Relaxed structures from a DFT study of the etch step (*O)2SiF2 + HF(g) + H2O(g) → (*O)SiF3 + *OH + H2O(g) (HF breaking the Si-O back bond, with H2O as the proton's relay; once the site has reacted with 1 HF) on α-quartz SiO2(10-10) with 7.6 vicinal silanols per nm²

They can include metastable forms, forms that only their symmetry keeps from distorting, and reference structures, such as a clean host or a free molecule. Many lattices were held, and may come from another functional. Learned potentials proposed many of the starting structures, and made any amorphous part.

A slab (3 F, 23 H, 70 O and 30 Si atoms), relaxed in r2SCAN+rVV10 with the first 50 atoms held:
126
Lattice="11.1211 0 0 0.9374 11.7659 0 0 0 25" pbc="T T F"
O 2.27 1.44 6
O 9.13 3.794 6
O 4.869 6.147 6
O 11.729 8.5 6
O 7.468 10.853 6
H 9.507 0.821 6.15
H 1.326 1.627 6.058
H 5.245 3.174 6.15
H 8.186 3.98 6.058
H 0.985 5.527 6.15
H 3.925 6.333 6.058
H 7.845 7.88 6.15
H 10.785 8.686 6.058
H 3.584 10.234 6.15
H 6.524 11.04 6.058
O 10.154 1.363 6.607
O 5.893 3.716 6.607
O 1.633 6.069 6.607
O 8.493 8.422 6.607
O 4.232 10.776 6.607
Si 2.844 0.477 7.166
Si 9.704 2.83 7.166
Si 5.443 5.183 7.166
Si 1.182 7.536 7.166
Si 8.042 9.889 7.166
O 4.239 1.069 7.729
O 11.099 3.422 7.729
O 6.838 5.776 7.729
O 2.577 8.129 7.729
O 9.437 10.482 7.729
O 1.736 0.404 8.335
O 8.596 2.757 8.335
O 4.335 5.111 8.335
O 11.195 7.464 8.335
O 6.935 9.817 8.335
O 6.589 1.14 8.897
O 2.328 3.493 8.897
O 9.188 5.846 8.897
O 4.928 8.199 8.897
O 11.788 10.553 8.897
Si 5.005 1.33 9.123
Si 0.744 3.684 9.123
Si 7.604 6.037 9.123
Si 3.343 8.39 9.123
Si 10.203 10.743 9.123
Si 8.002 1.723 9.425
Si 3.741 4.076 9.425
Si 10.601 6.429 9.425
Si 6.34 8.782 9.425
Si 2.079 11.135 9.425
O 9.012 0.484 9.646
O 4.744 2.835 9.656
O 0.482 5.188 9.654
O 7.345 7.542 9.654
O 3.083 9.897 9.657
O 4.458 0.265 10.194
O 0.208 2.62 10.221
O 7.058 4.987 10.221
O 2.785 7.353 10.223
O 9.648 9.695 10.217
O 1.004 0.147 10.842
O 7.802 2.496 10.819
O 3.543 4.875 10.812
O 10.379 7.211 10.815
O 6.104 9.553 10.821
Si 0.669 1.643 11.424
Si 7.492 3.973 11.398
Si 3.15 6.324 11.409
Si 10.038 8.676 11.402
Si 5.727 11.017 11.409
H 3.575 11.167 11.89
O 2.033 2.204 12.081
O 8.842 4.524 12.104
O 4.431 6.888 12.232
O 11.347 9.216 12.182
O 7.001 11.526 12.243
O 1.846 6.198 12.347
O 4.405 10.965 12.345
O 6.264 3.869 12.432
O 8.765 8.561 12.395
O 10.589 1.524 12.483
O 9.496 11.7 13.061
O 4.327 2.326 13.358
O 11.129 4.633 13.447
O 6.815 7.041 13.382
Si 7.015 0.154 13.48
Si 2.736 2.576 13.504
Si 9.539 4.864 13.522
Si 9.943 0.589 13.645
Si 5.232 7.242 13.575
Si 8.297 7.647 13.64
O 2.42 9.161 13.639
Si 0.843 9.537 13.638
Si 5.787 2.934 13.672
Si 1.463 5.315 13.658
O 2.565 4.154 13.81
O 6.803 1.702 13.868
O 9.31 6.425 13.863
O 4.991 8.786 14.028
O 11.871 11.109 13.952
Si 3.653 9.441 14.629
O 2.046 1.796 14.722
O 8.933 3.942 14.718
O 4.764 6.279 14.826
O 11.315 8.604 14.802
O 7.673 10.959 14.763
H 2.216 0.86 14.875
H 8.14 9.481 14.932
O 9.72 1.368 15.019
H 9.455 2.307 15.005
O 5.951 3.809 15.028
H 7.989 4.003 14.953
H 5.492 4.673 15.05
O 1.644 6.223 14.986
H 3.814 6.25 15.047
O 8.405 8.514 15.013
F 3.796 10.967 14.98
H 1.12 7.043 15.072
H 10.378 8.665 15.058
H 6.903 10.998 15.372
F 3.352 8.727 16.008
H 7.205 7.962 16.37
H 5.757 7.434 16.576
F 5.876 10.388 16.561
H 6.053 9.434 16.778
O 6.421 8.032 16.947

A slab (3 F, 23 H, 70 O and 30 Si atoms), relaxed in r2SCAN+rVV10 with the first 50 atoms held:
126
Lattice="11.1211 0 0 0.9374 11.7659 0 0 0 25" pbc="T T F"
O 2.27 1.44 6
O 9.13 3.794 6
O 4.869 6.147 6
O 11.729 8.5 6
O 7.468 10.853 6
H 9.507 0.821 6.15
H 1.326 1.627 6.058
H 5.245 3.174 6.15
H 8.186 3.98 6.058
H 0.985 5.527 6.15
H 3.925 6.333 6.058
H 7.845 7.88 6.15
H 10.785 8.686 6.058
H 3.584 10.234 6.15
H 6.524 11.04 6.058
O 10.154 1.363 6.607
O 5.893 3.716 6.607
O 1.633 6.069 6.607
O 8.493 8.422 6.607
O 4.232 10.776 6.607
Si 2.844 0.477 7.166
Si 9.704 2.83 7.166
Si 5.443 5.183 7.166
Si 1.182 7.536 7.166
Si 8.042 9.889 7.166
O 4.239 1.069 7.729
O 11.099 3.422 7.729
O 6.838 5.776 7.729
O 2.577 8.129 7.729
O 9.437 10.482 7.729
O 1.736 0.404 8.335
O 8.596 2.757 8.335
O 4.335 5.111 8.335
O 11.195 7.464 8.335
O 6.935 9.817 8.335
O 6.589 1.14 8.897
O 2.328 3.493 8.897
O 9.188 5.846 8.897
O 4.928 8.199 8.897
O 11.788 10.553 8.897
Si 5.005 1.33 9.123
Si 0.744 3.684 9.123
Si 7.604 6.037 9.123
Si 3.343 8.39 9.123
Si 10.203 10.743 9.123
Si 8.002 1.723 9.425
Si 3.741 4.076 9.425
Si 10.601 6.429 9.425
Si 6.34 8.782 9.425
Si 2.079 11.135 9.425
O 9.014 0.486 9.64
O 4.744 2.835 9.651
O 0.475 5.184 9.657
O 7.343 7.545 9.658
O 3.095 9.904 9.654
O 0.246 2.615 10.235
O 7.078 4.987 10.222
O 2.743 7.339 10.171
O 9.639 9.688 10.209
O 4.503 0.294 10.268
O 7.817 2.509 10.818
O 3.47 4.859 10.8
O 10.339 7.19 10.816
O 6.1 9.567 10.818
O 1.038 0.147 10.851
Si 0.759 1.659 11.431
Si 7.524 3.991 11.407
Si 3.137 6.337 11.368
Si 10.107 8.683 11.383
Si 5.757 11.007 11.452
H 3.558 11.203 11.922
O 11.506 9.192 11.991
O 2.142 2.172 12.076
O 8.87 4.534 12.133
O 4.492 6.851 12.061
O 1.852 6.324 12.344
O 6.271 3.901 12.41
O 4.387 10.994 12.391
O 6.968 11.429 12.407
O 8.926 8.625 12.493
O 10.739 1.588 12.555
O 8.578 0.139 12.727
O 6.863 7.013 13.162
O 2.657 9.311 13.297
Si 7.123 0.252 13.413
O 4.366 2.349 13.401
Si 5.282 7.333 13.373
Si 1.079 9.522 13.421
Si 9.946 0.566 13.518
Si 2.784 2.67 13.497
O 11.182 4.726 13.461
Si 9.584 4.892 13.548
O 2.666 4.267 13.639
Si 1.529 5.399 13.64
Si 8.278 7.644 13.603
O 5.142 8.903 13.604
Si 5.81 3 13.675
O 6.841 1.771 13.848
O 11.708 10.999 13.835
O 9.274 6.431 13.944
Si 3.977 10 14.14
F 3.056 11.316 14.537
O 11.62 8.506 14.582
O 9.022 3.907 14.725
O 4.832 6.455 14.69
O 2.045 2.08 14.788
H 8.223 9.53 14.825
F 5.298 10.933 14.799
O 8.105 11.13 14.813
H 2.055 1.117 14.911
O 9.569 1.222 14.945
H 3.888 6.47 14.937
H 9.418 2.189 14.965
O 5.982 3.908 15.009
H 8.088 4.006 14.98
H 5.557 4.791 14.988
O 1.779 6.232 15.003
H 1.33 7.104 15.043
O 8.122 8.547 14.969
H 10.828 8.766 15.061
H 8.681 11.572 15.456
F 3.719 9.219 15.6
H 5.935 10.124 15.778
H 6.873 8.798 15.898
H 5.284 8.838 16.326
O 6.149 9.312 16.398

A slab (3 F, 23 H, 70 O and 30 Si atoms), relaxed in r2SCAN+rVV10 with the first 50 atoms held:
126
Lattice="11.1211 0 0 0.9374 11.7659 0 0 0 25" pbc="T T F"
O 2.27 1.44 6
O 9.13 3.794 6
O 4.869 6.147 6
O 11.729 8.5 6
O 7.468 10.853 6
H 9.507 0.821 6.15
H 1.326 1.627 6.058
H 5.245 3.174 6.15
H 8.186 3.98 6.058
H 0.985 5.527 6.15
H 3.925 6.333 6.058
H 7.845 7.88 6.15
H 10.785 8.686 6.058
H 3.584 10.234 6.15
H 6.524 11.04 6.058
O 10.154 1.363 6.607
O 5.893 3.716 6.607
O 1.633 6.069 6.607
O 8.493 8.422 6.607
O 4.232 10.776 6.607
Si 2.844 0.477 7.166
Si 9.704 2.83 7.166
Si 5.443 5.183 7.166
Si 1.182 7.536 7.166
Si 8.042 9.889 7.166
O 4.239 1.069 7.729
O 11.099 3.422 7.729
O 6.838 5.776 7.729
O 2.577 8.129 7.729
O 9.437 10.482 7.729
O 1.736 0.404 8.335
O 8.596 2.757 8.335
O 4.335 5.111 8.335
O 11.195 7.464 8.335
O 6.935 9.817 8.335
O 6.589 1.14 8.897
O 2.328 3.493 8.897
O 9.188 5.846 8.897
O 4.928 8.199 8.897
O 11.788 10.553 8.897
Si 5.005 1.33 9.123
Si 0.744 3.684 9.123
Si 7.604 6.037 9.123
Si 3.343 8.39 9.123
Si 10.203 10.743 9.123
Si 8.002 1.723 9.425
Si 3.741 4.076 9.425
Si 10.601 6.429 9.425
Si 6.34 8.782 9.425
Si 2.079 11.135 9.425
O 9.007 0.484 9.648
O 4.742 2.834 9.654
O 0.483 5.187 9.651
O 7.346 7.544 9.654
O 3.088 9.899 9.664
O 4.484 0.276 10.224
O 0.209 2.615 10.215
O 7.042 4.984 10.199
O 2.748 7.348 10.208
O 9.683 9.689 10.229
O 0.982 0.144 10.838
O 7.782 2.505 10.818
O 3.585 4.899 10.809
O 10.384 7.191 10.82
O 6.086 9.551 10.815
Si 0.715 1.651 11.409
Si 7.483 3.991 11.384
Si 3.16 6.344 11.404
Si 10.089 8.664 11.406
Si 5.701 10.999 11.429
O 2.101 2.223 12.007
H 3.548 10.885 11.981
O 8.828 4.55 12.084
O 4.413 7.046 12.173
O 11.436 9.14 12.165
O 6.968 11.431 12.321
O 6.252 3.961 12.423
O 1.917 6.133 12.402
O 8.809 8.554 12.394
O 4.414 10.957 12.4
O 10.692 1.586 12.537
O 8.594 0.009 12.798
O 4.368 2.364 13.339
Si 7.096 0.219 13.361
O 11.088 4.677 13.404
O 6.755 7.15 13.376
Si 9.941 0.573 13.549
Si 2.762 2.491 13.474
Si 9.504 4.873 13.518
Si 5.82 2.977 13.637
Si 5.157 7.205 13.582
Si 8.263 7.676 13.632
O 6.88 1.77 13.707
Si 1.451 5.256 13.692
Si 0.854 9.483 13.659
O 2.439 9.143 13.818
O 2.439 4.008 13.917
O 9.195 6.407 13.924
O 11.791 11.062 13.877
O 4.868 8.659 14.325
O 2.161 1.494 14.582
O 4.689 6.035 14.621
O 8.931 3.897 14.69
H 2.587 0.647 14.772
O 11.236 8.53 14.753
O 7.859 11.152 14.783
O 9.531 1.266 14.942
H 9.353 2.23 14.933
H 8.192 9.583 14.852
O 6.028 3.766 15.041
H 7.993 3.976 14.951
O 1.581 6.152 15.03
O 8.408 8.615 14.966
H 10.304 8.642 15.004
H 5.548 4.62 15.088
H 3.862 6.19 15.109
H 1.048 6.967 15.088
H 5.473 8.657 15.148
Si 3.261 9.475 15.2
F 4.27 10.72 15.33
H 8.292 11.615 15.513
F 2.083 10.196 16.038
F 3.467 8.28 16.245
H 7.191 8.447 16.324
O 6.24 8.304 16.473
H 5.974 8.745 17.285

A slab (3 F, 23 H, 70 O and 30 Si atoms), relaxed in r2SCAN+rVV10 with the first 50 atoms held:
126
Lattice="11.1211 0 0 0.9374 11.7659 0 0 0 25" pbc="T T F"
O 2.27 1.44 6
O 9.13 3.794 6
O 4.869 6.147 6
O 11.729 8.5 6
O 7.468 10.853 6
H 9.507 0.821 6.15
H 1.326 1.627 6.058
H 5.245 3.174 6.15
H 8.186 3.98 6.058
H 0.985 5.527 6.15
H 3.925 6.333 6.058
H 7.845 7.88 6.15
H 10.785 8.686 6.058
H 3.584 10.234 6.15
H 6.524 11.04 6.058
O 10.154 1.363 6.607
O 5.893 3.716 6.607
O 1.633 6.069 6.607
O 8.493 8.422 6.607
O 4.232 10.776 6.607
Si 2.844 0.477 7.166
Si 9.704 2.83 7.166
Si 5.443 5.183 7.166
Si 1.182 7.536 7.166
Si 8.042 9.889 7.166
O 4.239 1.069 7.729
O 11.099 3.422 7.729
O 6.838 5.776 7.729
O 2.577 8.129 7.729
O 9.437 10.482 7.729
O 1.736 0.404 8.335
O 8.596 2.757 8.335
O 4.335 5.111 8.335
O 11.195 7.464 8.335
O 6.935 9.817 8.335
O 6.589 1.14 8.897
O 2.328 3.493 8.897
O 9.188 5.846 8.897
O 4.928 8.199 8.897
O 11.788 10.553 8.897
Si 5.005 1.33 9.123
Si 0.744 3.684 9.123
Si 7.604 6.037 9.123
Si 3.343 8.39 9.123
Si 10.203 10.743 9.123
Si 8.002 1.723 9.425
Si 3.741 4.076 9.425
Si 10.601 6.429 9.425
Si 6.34 8.782 9.425
Si 2.079 11.135 9.425
O 9.008 0.484 9.648
O 4.741 2.834 9.653
O 0.484 5.188 9.65
O 7.346 7.544 9.657
O 3.089 9.9 9.663
O 4.505 0.281 10.238
O 11.327 2.616 10.213
O 7.038 4.983 10.195
O 2.762 7.354 10.221
O 9.672 9.686 10.222
O 0.977 0.144 10.837
O 7.776 2.503 10.818
O 3.581 4.899 10.809
O 10.379 7.189 10.82
O 6.085 9.551 10.816
Si 0.713 1.653 11.407
Si 7.471 3.989 11.381
Si 3.16 6.341 11.415
Si 10.083 8.664 11.398
Si 5.693 10.993 11.441
O 2.096 2.226 12.006
H 3.531 10.854 11.964
O 8.813 4.546 12.085
O 11.432 9.152 12.143
O 4.41 7.017 12.211
O 6.23 3.957 12.407
O 1.903 6.135 12.399
O 8.813 8.553 12.398
O 4.39 10.959 12.388
O 6.937 11.393 12.385
O 10.689 1.587 12.536
O 8.585 0.014 12.769
O 4.355 2.349 13.344
Si 7.099 0.221 13.366
O 11.086 4.656 13.393
O 6.761 7.164 13.389
Si 9.932 0.566 13.531
Si 2.751 2.495 13.475
Si 9.503 4.859 13.514
Si 5.805 2.976 13.626
Si 5.165 7.229 13.608
Si 8.275 7.669 13.636
Si 0.842 9.477 13.642
O 6.871 1.773 13.687
Si 1.442 5.256 13.689
O 2.426 9.14 13.79
O 2.449 4.02 13.909
O 9.2 6.393 13.922
O 11.774 11.055 13.873
O 4.862 8.707 14.284
O 2.127 1.514 14.584
O 8.925 3.881 14.683
O 4.728 6.091 14.696
O 11.227 8.513 14.724
H 2.521 0.651 14.768
H 8.264 9.574 14.837
O 7.946 11.189 14.823
O 9.5 1.244 14.928
H 9.33 2.21 14.929
H 7.989 3.969 14.946
O 6.013 3.77 15.025
O 1.549 6.146 15.029
O 8.432 8.604 14.97
H 10.3 8.62 14.998
H 5.536 4.626 15.079
H 1.021 6.965 15.08
H 5.51 8.892 15.063
H 3.911 6.263 15.195
Si 3.234 9.447 15.183
F 4.198 10.736 15.309
H 8.538 11.63 15.454
F 2.047 10.131 16.039
F 3.441 8.211 16.173
H 7.096 8.847 16.31
O 6.198 9.204 16.409
H 6.3 10.164 16.382

A slab (3 F, 23 H, 70 O and 30 Si atoms), relaxed in r2SCAN+rVV10 with the first 50 atoms held:
126
Lattice="11.1211 0 0 0.9374 11.7659 0 0 0 25" pbc="T T F"
O 2.27 1.44 6
O 9.13 3.794 6
O 4.869 6.147 6
O 11.729 8.5 6
O 7.468 10.853 6
H 9.507 0.821 6.15
H 1.326 1.627 6.058
H 5.245 3.174 6.15
H 8.186 3.98 6.058
H 0.985 5.527 6.15
H 3.925 6.333 6.058
H 7.845 7.88 6.15
H 10.785 8.686 6.058
H 3.584 10.234 6.15
H 6.524 11.04 6.058
O 10.154 1.363 6.607
O 5.893 3.716 6.607
O 1.633 6.069 6.607
O 8.493 8.422 6.607
O 4.232 10.776 6.607
Si 2.844 0.477 7.166
Si 9.704 2.83 7.166
Si 5.443 5.183 7.166
Si 1.182 7.536 7.166
Si 8.042 9.889 7.166
O 4.239 1.069 7.729
O 11.099 3.422 7.729
O 6.838 5.776 7.729
O 2.577 8.129 7.729
O 9.437 10.482 7.729
O 1.736 0.404 8.335
O 8.596 2.757 8.335
O 4.335 5.111 8.335
O 11.195 7.464 8.335
O 6.935 9.817 8.335
O 6.589 1.14 8.897
O 2.328 3.493 8.897
O 9.188 5.846 8.897
O 4.928 8.199 8.897
O 11.788 10.553 8.897
Si 5.005 1.33 9.123
Si 0.744 3.684 9.123
Si 7.604 6.037 9.123
Si 3.343 8.39 9.123
Si 10.203 10.743 9.123
Si 8.002 1.723 9.425
Si 3.741 4.076 9.425
Si 10.601 6.429 9.425
Si 6.34 8.782 9.425
Si 2.079 11.135 9.425
O 9.008 0.483 9.648
O 4.742 2.835 9.651
O 0.481 5.186 9.652
O 7.35 7.545 9.655
O 3.086 9.9 9.659
O 4.503 0.281 10.237
O 11.322 2.615 10.211
O 7.027 4.977 10.184
O 2.76 7.351 10.218
O 9.694 9.691 10.234
O 0.995 0.153 10.84
O 7.779 2.498 10.818
O 3.563 4.886 10.81
O 10.398 7.195 10.821
O 6.076 9.553 10.815
Si 0.703 1.661 11.412
Si 7.462 3.986 11.371
Si 3.185 6.342 11.411
Si 10.087 8.663 11.408
Si 5.671 10.99 11.445
H 3.502 11.078 11.899
O 2.072 2.25 12.031
O 8.811 4.55 12.055
O 4.471 6.99 12.151
O 11.417 9.141 12.207
O 6.226 3.929 12.396
O 1.946 6.165 12.427
O 8.809 8.56 12.39
O 4.344 10.984 12.363
O 6.916 11.386 12.392
O 10.664 1.57 12.524
O 9.503 11.762 12.816
O 6.871 6.908 13.215
O 11.12 4.589 13.29
Si 7.067 0.2 13.39
O 4.344 2.362 13.354
Si 2.744 2.527 13.492
Si 9.547 4.851 13.459
Si 5.302 7.213 13.509
Si 9.908 0.586 13.554
Si 5.803 2.974 13.632
Si 8.289 7.587 13.57
O 6.849 1.753 13.717
Si 1.43 5.26 13.676
Si 11.851 9.492 13.724
O 2.457 4.049 13.947
O 9.342 6.406 13.855
O 11.761 11.083 13.931
O 5.15 8.726 14.051
O 2.285 9.127 14.053
O 2.129 1.53 14.6
H 2.514 0.652 14.697
O 8.952 3.91 14.652
O 4.819 6.136 14.653
O 11.05 8.607 14.821
H 8.075 9.446 14.822
O 7.89 11.148 14.835
O 9.498 1.289 14.942
H 9.321 2.254 14.93
H 8.014 4.008 14.907
O 8.289 8.49 14.935
H 5.574 8.925 14.924
O 6.025 3.789 15.015
H 5.568 4.66 15.046
O 1.377 6.15 15.019
H 0.797 6.932 15.041
H 10.091 8.651 14.995
H 4.068 6.403 15.202
F 3.979 10.686 15.393
Si 2.953 9.488 15.47
H 8.492 11.553 15.479
F 3.548 8.211 16.168
H 6.405 10.278 16.304
O 6.113 9.377 16.497
F 1.864 10.015 16.477
H 6.929 8.869 16.59

A slab (3 F, 23 H, 70 O and 30 Si atoms), relaxed in r2SCAN+rVV10 with the first 50 atoms held:
126
Lattice="11.1211 0 0 0.9374 11.7659 0 0 0 25" pbc="T T F"
O 2.27 1.44 6
O 9.13 3.794 6
O 4.869 6.147 6
O 11.729 8.5 6
O 7.468 10.853 6
H 9.507 0.821 6.15
H 1.326 1.627 6.058
H 5.245 3.174 6.15
H 8.186 3.98 6.058
H 0.985 5.527 6.15
H 3.925 6.333 6.058
H 7.845 7.88 6.15
H 10.785 8.686 6.058
H 3.584 10.234 6.15
H 6.524 11.04 6.058
O 10.154 1.363 6.607
O 5.893 3.716 6.607
O 1.633 6.069 6.607
O 8.493 8.422 6.607
O 4.232 10.776 6.607
Si 2.844 0.477 7.166
Si 9.704 2.83 7.166
Si 5.443 5.183 7.166
Si 1.182 7.536 7.166
Si 8.042 9.889 7.166
O 4.239 1.069 7.729
O 11.099 3.422 7.729
O 6.838 5.776 7.729
O 2.577 8.129 7.729
O 9.437 10.482 7.729
O 1.736 0.404 8.335
O 8.596 2.757 8.335
O 4.335 5.111 8.335
O 11.195 7.464 8.335
O 6.935 9.817 8.335
O 6.589 1.14 8.897
O 2.328 3.493 8.897
O 9.188 5.846 8.897
O 4.928 8.199 8.897
O 11.788 10.553 8.897
Si 5.005 1.33 9.123
Si 0.744 3.684 9.123
Si 7.604 6.037 9.123
Si 3.343 8.39 9.123
Si 10.203 10.743 9.123
Si 8.002 1.723 9.425
Si 3.741 4.076 9.425
Si 10.601 6.429 9.425
Si 6.34 8.782 9.425
Si 2.079 11.135 9.425
O 9.012 0.485 9.648
O 4.743 2.834 9.656
O 0.482 5.186 9.655
O 7.346 7.544 9.652
O 3.082 9.896 9.664
O 4.45 0.264 10.191
O 11.324 2.617 10.215
O 7.049 4.984 10.209
O 2.785 7.347 10.225
O 9.655 9.695 10.219
O 0.995 0.143 10.841
O 7.804 2.504 10.819
O 3.555 4.869 10.816
O 10.398 7.215 10.815
O 6.091 9.554 10.818
Si 0.662 1.638 11.412
Si 7.514 3.99 11.389
Si 3.19 6.329 11.41
Si 10.032 8.674 11.407
Si 5.76 11.027 11.405
H 3.625 11.047 11.95
O 2.037 2.204 12.058
O 8.871 4.56 12.06
O 4.49 6.916 12.182
O 11.332 9.218 12.206
O 7.076 11.541 12.165
O 1.926 6.175 12.399
O 8.743 8.546 12.368
O 4.477 11.005 12.407
O 10.597 1.529 12.488
O 6.311 3.922 12.454
O 9.52 11.681 13.093
O 4.368 2.377 13.292
O 11.134 4.637 13.402
O 6.835 7.027 13.399
Si 7.024 0.156 13.455
Si 2.777 2.559 13.452
Si 9.548 4.896 13.49
Si 5.249 7.177 13.579
Si 9.96 0.592 13.655
Si 5.832 2.954 13.664
Si 1.465 5.293 13.682
Si 8.302 7.668 13.658
O 2.413 9.164 13.663
Si 0.832 9.542 13.659
O 6.842 1.715 13.818
O 2.508 4.08 13.904
O 9.336 6.45 13.857
O 11.909 11.126 13.953
O 4.957 8.681 14.119
H 2.278 0.659 14.555
O 2.196 1.619 14.652
O 8.938 3.951 14.669
O 4.74 6.117 14.718
Si 3.617 9.318 14.71
O 7.526 11 14.718
O 11.293 8.639 14.835
H 8.008 4.041 14.945
O 9.768 1.393 15.023
H 9.463 2.321 14.987
O 1.591 6.189 15.021
O 8.455 8.562 14.994
H 10.338 8.687 15.049
H 8.063 9.475 14.981
O 5.971 3.766 15.056
H 5.507 4.629 15.092
H 3.838 6.196 15.069
H 1.073 7.014 15.095
F 3.853 10.818 15.151
H 7.045 11.418 15.474
F 3.231 8.574 16.048
H 2.917 1.783 16.23
F 5.382 0.251 16.765
H 4.608 0.869 16.861
O 3.492 1.774 17.027
H 2.924 1.559 17.773

A slab (3 F, 23 H, 70 O and 30 Si atoms), relaxed in r2SCAN+rVV10 with the first 50 atoms held:
126
Lattice="11.1211 0 0 0.9374 11.7659 0 0 0 25" pbc="T T F"
O 2.27 1.44 6
O 9.13 3.794 6
O 4.869 6.147 6
O 11.729 8.5 6
O 7.468 10.853 6
H 9.507 0.821 6.15
H 1.326 1.627 6.058
H 5.245 3.174 6.15
H 8.186 3.98 6.058
H 0.985 5.527 6.15
H 3.925 6.333 6.058
H 7.845 7.88 6.15
H 10.785 8.686 6.058
H 3.584 10.234 6.15
H 6.524 11.04 6.058
O 10.154 1.363 6.607
O 5.893 3.716 6.607
O 1.633 6.069 6.607
O 8.493 8.422 6.607
O 4.232 10.776 6.607
Si 2.844 0.477 7.166
Si 9.704 2.83 7.166
Si 5.443 5.183 7.166
Si 1.182 7.536 7.166
Si 8.042 9.889 7.166
O 4.239 1.069 7.729
O 11.099 3.422 7.729
O 6.838 5.776 7.729
O 2.577 8.129 7.729
O 9.437 10.482 7.729
O 1.736 0.404 8.335
O 8.596 2.757 8.335
O 4.335 5.111 8.335
O 11.195 7.464 8.335
O 6.935 9.817 8.335
O 6.589 1.14 8.897
O 2.328 3.493 8.897
O 9.188 5.846 8.897
O 4.928 8.199 8.897
O 11.788 10.553 8.897
Si 5.005 1.33 9.123
Si 0.744 3.684 9.123
Si 7.604 6.037 9.123
Si 3.343 8.39 9.123
Si 10.203 10.743 9.123
Si 8.002 1.723 9.425
Si 3.741 4.076 9.425
Si 10.601 6.429 9.425
Si 6.34 8.782 9.425
Si 2.079 11.135 9.425
O 9.009 0.484 9.65
O 4.745 2.834 9.657
O 0.481 5.186 9.655
O 7.347 7.544 9.651
O 3.082 9.896 9.658
O 4.419 0.259 10.17
O 11.317 2.617 10.215
O 7.05 4.987 10.213
O 2.787 7.349 10.224
O 9.669 9.7 10.233
O 0.998 0.145 10.842
O 7.802 2.504 10.819
O 3.549 4.872 10.813
O 10.407 7.216 10.817
O 6.107 9.555 10.819
Si 0.675 1.643 11.413
Si 7.484 3.982 11.395
Si 3.182 6.329 11.41
Si 10.049 8.673 11.416
Si 5.765 11.035 11.377
O 2.045 2.226 12.041
O 8.828 4.546 12.101
H 3.667 11.189 12.076
O 7.105 11.599 12.072
O 4.482 6.904 12.192
O 11.345 9.216 12.229
O 6.245 3.894 12.42
O 1.903 6.197 12.384
O 8.758 8.537 12.377
O 4.542 10.992 12.436
O 10.593 1.51 12.481
O 9.506 11.678 13.143
Si 7.003 0.181 13.398
O 4.338 2.337 13.402
O 11.136 4.628 13.399
O 6.843 7.01 13.394
Si 2.73 2.538 13.487
Si 9.552 4.881 13.507
Si 5.254 7.16 13.582
Si 9.963 0.591 13.654
Si 5.802 2.955 13.669
Si 1.473 5.292 13.665
Si 8.309 7.65 13.656
O 2.459 9.258 13.663
Si 0.863 9.546 13.674
O 6.839 1.726 13.8
O 2.544 4.107 13.849
O 9.343 6.437 13.876
O 11.852 11.111 14.026
O 4.986 8.666 14.123
O 1.994 1.556 14.507
O 7.438 10.99 14.635
O 8.956 3.936 14.698
O 4.759 6.108 14.731
Si 3.675 9.373 14.709
H 8.013 4.007 14.945
O 11.357 8.617 14.855
H 6.523 11.102 14.925
O 9.764 1.418 15.025
H 9.469 2.358 14.977
O 6.028 3.786 15.041
O 1.607 6.18 15.009
O 8.465 8.547 14.996
H 10.398 8.634 15.045
H 8.067 9.446 14.973
H 5.558 4.646 15.095
H 3.843 6.154 15.053
H 1.103 7.013 15.089
F 4.066 10.82 15.176
H 2.225 1.478 15.459
F 3.222 8.631 16.031
H 10.598 0.79 16.452
F 2.269 1.267 17.078
H 11.992 11.206 17.066
O 11.098 0.393 17.199
H 1.356 0.901 17.184
